First-principles data

complex of one oxygen vacancy and 2 hydrogen atoms near the a-SiO2/a-InGaZnO4 interface, within non-crystalline InGaZnO4, 6.4 Å from interface no. 1 by hybrid DFT (HSE06) (remark: one site in one model; a nearby site is lower; a lower state of another sort isn't counted; a lower structure may be missing; the passivant doesn't stay bonded at the defect; not checked against measurements) → total binding energy with respect to 2 isolated H atoms (positive = stable), with the charge state held at +2 5.62 eV
complex of one oxygen vacancy and 2 hydrogen atoms near the a-Al2O3/a-InGa3Zn2O8 interface, within non-crystalline InGa3Zn2O8, 0.3 Å from interface no. 1 by DFT (r2SCAN) (remark: one site in one model; includes a wider rearrangement of the stack; a lower structure may be missing; the passivant doesn't stay bonded at the defect; a nearby site is lower; a lower state of another sort isn't counted; an unsure charge correction; its depth differs with its charge; not checked against measurements) → −ΔE for the capture of 2 free H atoms, EF at the VBM of a-InGa3Zn2O8 7.63 eV, −ΔE for the capture of 2 free H atoms, EF at midgap of a-InGa3Zn2O8 5.92 eV
complex of one oxygen vacancy and 2 hydrogen atoms near the a-Al2O3/a-InGaZnO4 interface, within non-crystalline Al2O3, 1.4 Å from interface no. 2 by HISS (remark: one site in one model; a nearby site is lower; a lower state of another sort isn't counted; a lower structure may be missing; not checked against measurements) → total binding energy with respect to 2 isolated H atoms (positive = stable), with the charge state held at +2 5.69 eV, Eb relative to 2 free H atoms (positive if bound), EF at the CBM of a-InGaZnO4 5.69 eV
complex of one indium vacancy and 2 hydrogen atoms near the a-HfO2/a-In3GaZn2O8 interface, within non-crystalline In3GaZn2O8, 3.2 Å from interface no. 1 by HISS (remark: one site in one model; includes a wider rearrangement of the stack; a broken-symmetry spin state; not checked against measurements) → total binding energy with respect to 2 isolated H atoms (positive = stable), with the charge state held at +2 9.11 eV, −ΔE for the capture of 2 free H atoms, EF at the VBM of a-In3GaZn2O8 9.81 eV
an O vacancy with added 2 H near the interface of amorphous HfO2 on amorphous InGa3Zn2O8, 1.0 Å into the amorphous HfO2 from interface 1 by DFT (r2SCAN) (remark: one site in one model; not checked against measurements) → total binding energy with respect to 2 isolated H atoms (positive = stable), with the charge state held at 0 6.45 eV
an O vacancy with added 2 H near the interface of amorphous Al2O3 on amorphous InGaZn4O7, 0.2 Å into the amorphous Al2O3 from interface 1 by HISS (remark: one site in one model; a nearby site is lower; a lower state of another sort isn't counted; a lower structure may be missing; its depth differs with its charge; not checked against measurements) → total binding energy with respect to 2 isolated H atoms (positive = stable), with the charge state held at +2 5.99 eV
complex of one oxygen vacancy and 2 hydrogen atoms near the a-HfO2/a-InGaZn4O7 interface, within non-crystalline HfO2, 5.4 Å from interface no. 1 by HISS (remark: one site in one model; the defect moves or rebonds away from this site; a lower structure may be missing; the passivant doesn't stay bonded at the defect; not checked against measurements) → −ΔE for the capture of 2 free H atoms, EF at the VBM of a-InGaZn4O7 11.47 eV, −ΔE for the capture of 2 free H atoms, EF at midgap of a-InGaZn4O7 8.08 eV, Eb relative to 2 free H atoms (positive if bound), EF at the CBM of a-InGaZn4O7 4.68 eV
complex of one oxygen vacancy and 2 hydrogen atoms near the a-Al2O3/a-In3GaZn2O8 interface, within non-crystalline Al2O3, 5.2 Å from interface no. 1 by HISS (remark: one site in one model; a nearby site is lower; a lower state of another sort isn't counted; a lower structure may be missing; the passivant doesn't stay bonded at the defect; not checked against measurements) → −ΔE for the capture of 2 free H atoms, EF at the VBM of a-In3GaZn2O8 9.84 eV, −ΔE for the capture of 2 free H atoms, EF at midgap of a-In3GaZn2O8 6.66 eV